Computed values

Li2Ag3F6 (space group C2/m), on the lattice of Li2Cu3F6 by PBE -> computed band gap 0.00 eV
W3NbS4Se4 (space group P3m1) by SevenNet-0 (machine-learned potential) (remark: doubtful: it includes the strain energy of another functional's geometry) -> formation energy -0.76 eV/atom
MgP2TiS6, 2D slab by HSEsol (remark: not the ground state) -> largest spin moment on one atom 1.510 μB
SnGaAg (space group I4mm), +1% biaxial strain in the (001) plane by PBEsol -> density of states within about 0.2 eV of the Fermi level 0.421 states/eV per atom, mean in-plane stress, positive in tension 0.754 GPa
YHF (space group F-43m), at 12 GPa by r2SCAN (remark: without LO-TO splitting) -> highest zone-center phonon 1089 cm-1
Y3Sc4N7 (space group Cm), -2% biaxial strain in the (001) plane by SevenNet-l3i5 (machine-learned potential) -> volume 12.6 Å³/atom
SnGeBi2Te5 (space group R3m) by optB88-vdW -> lowest optical phonon at the zone centre (negative if imaginary) 21.15 cm⁻¹
CSi2 (space group C2/m), -0.8% biaxial strain in the (100) plane by MEAM (force field) -> volume 13.1 Å³/atom
NbTiCa2O6 (space group P4/mmm) by PBEsol -> volume 12.0 Å³/atom
CrNaO2 (space group C2/m), +3% biaxial strain in the (001) plane, other dimensions held by PBEsol (remark: doubtful) -> electron effective mass 1.41 m_e
Ge3Si3N8 (space group C2) by LDA -> electron effective mass 0.39 m_e
BiAg2Au (space group P-6m2) by PBEsol -> volume 20.4 Å³/atom
Ir3Mn3La2Ge4 (space group P2/m) by MACE-MPA-0 (machine-learned potential) (remark: without LO-TO splitting) -> highest zone-center phonon 253 cm-1
zinc-blende InSb (space group F-43m) by LDA -> bulk modulus 46 GPa [experimental value: bulk modulus 46.5 GPa (300 K, from single-crystal elastic constants)]
AlRbSiO4 (space group P6_3), on the lattice of KAlSiO4 by r2SCAN -> mean distance to the nearest neighbour 1.826 Å, mean distance from the Rb site to its 9 nearest neighbours 2.974 Å
Si5Ge3 (space group P-43m), at 0.5 GPa by PBE+D2 -> lowest optical phonon at the zone centre (negative if imaginary) 91.88 cm⁻¹